compound & space group & system & method & remark & result \\
\hline
WC & P-6m2 & Ca migration by the vacancy mechanism, on W's site, paired with a vacancy of W & RPBE on r2SCAN geometries & not checked against measurements; activation energies built on it missed their lab check & migration barrier within the (001) plane 4.31 eV; upper bound on the barrier to 3D long-range migration, Em 4.31 eV; energy of the highest solute–vacancy exchange transition state above the lowest-energy solute–vacancy pair 1.02 eV \\
hydroxylated α-cristobalite SiO2(101) (single silanols, 4.9 OH/nm²) & - & reaction O-SiH3* + iPrOH → O-SiH2(OiPr)* + H2 (co-reactant's ligand exchange; following O-H* + SiH3(NiPr2) → O-SiH3* + HNiPr2; the grafted Si is bonded to one O of the surface), 1.63 nm² cell & HSE06-D3(BJ)//r2SCAN+rVV10 with a ωB97M-V cluster correction & r2SCAN+rVV10 missed its lab check on barriers; a higher saddle may lie on the way & transition-state energy above the adsorbed reactants 1.59 eV; ΔE‡ relative to separated reactants 0.71 eV; back-reaction barrier from the surface-bound products 2.16 eV \\
aqueous oxidation of the Ge-Si bond of Ge(OH)2-Si on an edge of a ten-atom cage cut from silicon and capped with H, as on a (100) face, with Si elsewhere (a cluster model of SiGe) by peracetic acid & - & 3 further explicit waters, etchant at 1 mol/L, multistep oxidation & LC-ωPBE-D3(BJ)/SMD//B3LYP-D4 & this method missed its lab check; ωB97M-V's barriers for Ge and SiGe are far above those from measured etch rates & overall free-energy barrier ΔG‡ (25 °C, largest climb from the reactants or any earlier minimum) 101.0 kJ mol⁻¹; log10 of the per-bond transition state theory rate in s⁻¹ at 25 °C in 1 M etchant -4.9 \\
shorted FeCAP made of (001)-oriented Pca21 ZrO2 and Mo(110) electrodes & - & 8 cation planes thick, bcc Mo strained to fit the film, abrupt single-domain model, polarization counted from cubic fluorite, with 1/2 O added and 1/2 H added for each outermost cation at its top interface, polarized toward the top interface, planes counted from the interface that the polarization points away from & r2SCAN+rVV10 & not checked against measurements & PDOS of cation plane 1 at the Fermi level 0.081 per eV per cation; PDOS of cation plane 2 at the Fermi level 0.0049 per eV per cation; PDOS of cation plane 3 at the Fermi level 0.00027 per eV per cation; PDOS of cation plane 4 at the Fermi level 2.6e-05 per eV per cation; PDOS of cation plane 5 at the Fermi level 2.6e-05 per eV per cation; PDOS of cation plane 6 at the Fermi level 0.00032 per eV per cation \\
a CuInP2S6-type monolayer of CuInP2Se6 & - & at +1% biaxial strain, uniform polarization reversal at fixed lattice & HSE06 on r2SCAN+rVV10 geometries & not checked against measurements; not at this method's own saddle & polarization switching barrier 137.44 meV per 10-atom cell \\
O-vacancy defect near the interface between Al2SiO5 and GaN(0001) & - & 3.7 Å into the amorphous Al2SiO5 from interface 2, the N face, (000-1), of GaN against Al2SiO5, at a site bonded to 1 Al + 1 Si & DFT (r2SCAN) & one site in one model; includes a wider rearrangement of the stack; not converged with the cell's size; a lower structure may be missing; the same calculation in HSE06 missed its lab check & Hubbard U of the defect level, U_eff, with q = +1 as the middle charge state -0.73 eV \\
amorphous indium-gallium oxide (1:2 In:Ga) & - & O atom (bonded to 2 In and 2 Ga at 1.89 to 2.39 Å), defect-free, quenched sample 5 & LAK on r2SCAN geometries & such values missed their lab check; a learned potential made the glass & ¹⁷O NMR quadrupolar coupling parameter C_Q -2.14 MHz \\
bare NiAl(110) & - & C atom (bonded to 3 H and N; one of 4 alike) of intact adsorbed SiMe2(NMe2)2, coverage 1.08 per nm² & r2SCAN ΔSCF on r2SCAN+rVV10 geometries & not checked against measurements; the hole is probably overscreened in this small cell & EB(C 1s) + Φ(adsorbate-free surface) − EB(C 1s, C bonded to 3 H and N in SiMe2(NMe2)2 gas) -0.07 eV \\
monoclinic ZrO2 & P21/c & Ta on Zr's site next to a vacancy of O, charge 0, spin 1/2, on the O site with 4 Zr at a mean 2.21 Å, about C1 symmetry, nucleus: Zr with 7 O at 2.04 to 2.27 Å, 3.58 Å from the atom with the most spin & PBEsol on HSE06 geometries & not checked against measurements & e²qQ/h (⁹¹Zr) -21.7 MHz \\
amorphous indium-zinc oxide (1:2 In:Zn) & - & O atom (bonded to 4 Zn; 3.46 Å from the defect) at an O vacancy (charge 0; the missing O was bonded to 2 In and 2 Zn; nearest metals In at 1.7 Å, Zn at 2.1 Å, Zn at 2.4 Å, In at 2.6 Å and Zn at 3.2 Å) & DFT (r2SCAN) & not checked against measurements; a learned potential made the glass; it may ionize in a larger cell; with the core hole its sign may differ & initial-state O 1s core-level binding energy shift relative to the O average in the defect-free film -0.15 eV; ΔEB(O 1s, initial state) with respect to the same site in the defect-free cell 0.03 eV \\
amorphous silicon oxycarbide with 9% C and no H (modelled as Si42C10O64) & - & reaction Si-C + HBr → Si-Br + H-C of one molecule with one Si-C bond, at one 1.97 Å bond picked for a low transition state, with the attacked Si bonded to 2 O and 2 C, and the leaving C to 4 Si at angles of 84°, 104° and 129° to the bond & rev-vdW-DF2 on r2SCAN+rVV10 geometries & barely checked against measurements; the glass is a bond-switching model; probably about 0.2 eV too low, to judge by coupled cluster on molecules & ΔE‡ (relative to the separated gas molecule and glass) 1.18 eV; activation barrier ΔE‡ referenced to the molecule's most stable precursor state at the bond 1.38 eV \\
ruthenium (0001) bearing a complete H adlayer in the fcc positions & - & N atom (in a molecule with no bond to the surface; bonded to 2 C and Si) of intact adsorbed SiMe3(NMe2), coverage 0.99 per nm² & PBEsol ΔSCF on r2SCAN+rVV10 geometries & not checked against measurements; the hole is probably overscreened in this small cell & core-level N 1s binding-energy shift (relative to N bonded to 2 C and Si in gaseous SiMe3(NMe2), after adding the adsorbate-free surface's work function) -0.87 eV \\
beta-gallia & - & Ca–Be complex (Ca_Ga–Be_Ga), charge 0, at a 6-fold site of Ga and a 4-fold site of Ga, C1 symmetry, local vibrational mode: the highest of 2 & RPBE at r2SCAN's lattice & its lab check passed, but had no case like this & harmonic frequency 945 1/cm \\
gaseous NbO2Br & - & name: bromodioxoniobium & G0W0@ωB97X-D3(BJ)//ωB97X-D3(BJ) & not checked against measurements & binding energy of occupied level 1, counted from the highest, with levels of like energy grouped 11.1 eV; binding energy of occupied level 2, counted from the highest, with levels of like energy grouped 11.3 eV; binding energy of occupied level 3, counted from the highest, with levels of like energy grouped 11.9 eV; binding energy of occupied level 4, counted from the highest, with levels of like energy grouped 12.6 eV; binding energy of occupied level 5, counted from the highest, with levels of like energy grouped 13.1 eV; binding energy of occupied level 6, counted from the highest, with levels of like energy grouped 13.4 eV \\
β polymorph of Ga2O3 (C2/m) with 6.3×10²⁰ niobium atoms per cm³ in place of 1.67% of its gallium atoms & - & periodic array of neutral dopants, site beside 6 O, at the undoped r2SCAN lattice, site symmetry m, no spin-orbit coupling & TASK on r2SCAN geometries & not checked against measurements; dopant states pin the Fermi level, so the carrier count is an estimate & Fermi energy measured from the bottom of the conduction band for rigid filling of the undoped host bands with as many electrons 0.503 eV; DOS(EF) of the pristine host under equivalent rigid-band electron doping 1e+21 per eV per cm³ \\
substitutional Mn on the Co sublattice at the Σ5 (310)[001] symmetric tilt boundary in fluorite CoSi2 & - & 1.12 solute atoms per nm² & r2SCAN + Landauer transport & this method missed its lab check on pure metals' clean boundaries; a lower structure may exist; what a magnetic solute adds depends strongly on the functional; may not be converged & change in specific resistance relative to the clean grain boundary 0.090 fΩ m²; resistance–area product (RA) 2.45 fΩ m²; average electron reflection coefficient 66.1 %; Landauer conductance divided by cross-sectional area 0.2701 ×10¹⁵ S/m² \\